Task: estimate the rev-vdW-DF2 result for Sn in place of one Si atom 0.6 Å below the Si-terminated C54-TiSi2(111) surface (axes a < b < c) (remark: the clean surface is partly reconstructed).
Answer: signed vertical distance of Sn above the clean slab's top atoms 0.03 Å, off-centre displacement of the tin atom 0.66 Å, Sn–Si NN distance 2.65 Å, Sn–Ti NN distance 2.66 Å, q_Bader(Sn) -0.33 e and maximum host-atom displacement 0.19 Å

Q: What does rev-vdW-DF2 give for Sn in place of one Mo atom 3.0 Å below the Mo(100) surface?
A: The signed vertical distance of Sn above the clean slab's top atoms is -3.04 Å, the off-centre displacement of the tin atom is 0.01 Å, the Sn–Mo NN distance is 2.78 Å, the q_Bader(Sn) is -0.09 e and the maximum host-atom displacement is 0.13 Å.

Q: What does rev-vdW-DF2 give for Sn substituting for one Ni atom at a depth of 0.1 Å in Ni/Si-terminated NiSi(010) (lattice parameters b < a < c, Sn moves off the lattice site on relaxation) (remark: metastable, as a structure with a displaced host atom lies lower)?
A: The signed vertical distance of Sn above the clean slab's top atoms is 1.07 Å, the off-centre displacement of the tin atom is 1.29 Å, the Sn–Ni NN distance is 2.63 Å, the Sn–Si NN distance is 2.84 Å, the q_Bader(Sn) is 0.36 e and the maximum host-atom displacement is 1.00 Å.

Task: estimate the rev-vdW-DF2 result for Sn in place of one Rh atom 3.7 Å below the Rh(100) surface.
Answer: signed vertical distance of Sn above the clean slab's top atoms -3.71 Å, off-centre displacement of the tin atom 0.02 Å, Sn–Rh NN distance 2.74 Å, q_Bader(Sn) 0.82 e and maximum host-atom displacement 0.09 Å

Q: What does rev-vdW-DF2 give for Sn in place of one Si atom 1.4 Å below the Si-terminated MnP-type RhSi(011) surface (axes b < a < c, Sn relaxes off the site)?
A: The signed vertical distance of Sn above the clean slab's top atoms is 0.81 Å, the off-centre displacement of the tin atom is 2.19 Å, the Sn–Rh NN distance is 2.64 Å, the Sn–Si NN distance is 2.71 Å, the q_Bader(Sn) is 0.45 e and the maximum host-atom displacement is 0.95 Å.

Q: What does rev-vdW-DF2 give for Sn in place of one Al atom 1.1 Å below the Al-terminated Al3Ti(110) surface?
A: The signed vertical distance of Sn above the clean slab's top atoms is -0.85 Å, the off-centre displacement of the tin atom is 0.26 Å, the Sn–Ti NN distance is 2.73 Å, the Sn–Al NN distance is 2.83 Å, the q_Bader(Sn) is -1.05 e and the maximum host-atom displacement is 0.16 Å.

Task: estimate the rev-vdW-DF2 result for Sn in place of one Si atom 3.5 Å below the Ni-terminated δ-Ni2Si(100) surface (axes b < a < c).
Answer: signed vertical distance of Sn above the clean slab's top atoms -3.41 Å, off-centre displacement of the tin atom 0.12 Å, Sn–Ni NN distance 2.44 Å, q_Bader(Sn) 0.49 e and maximum host-atom displacement 0.34 Å

Q: What does rev-vdW-DF2 give for Co/Si-terminated CoSi(100) with one Si atom 3.0 Å below the surface replaced by Sn?
A: The signed vertical distance of Sn above the clean slab's top atoms is -2.88 Å, the off-centre displacement of the tin atom is 0.10 Å, the Sn–Co NN distance is 2.43 Å, the Sn–Si NN distance is 2.75 Å, the q_Bader(Sn) is 0.50 e and the maximum host-atom displacement is 0.26 Å.